Simulation summary

Formula	Symmetry	System	Functional	Atomic volume [A^3/atom]
ordered Sc0.6In0.4N	#139	under biaxial strain of +0.5% in the (001) plane	r2SCAN+D3(BJ)	11.8